DFT results

near-interface Si vacancy in SiO$_2$/Si(111), site with 4 bonded Si neighbours, 4.7 Å into Si from interface 2
functional: TASK
remark: one site in one model; shallow levels aren't counted
stable charge state at the Si VBM: 0.00 e
stable charge q with the Fermi energy at the bottom of the Si conduction band: -1 e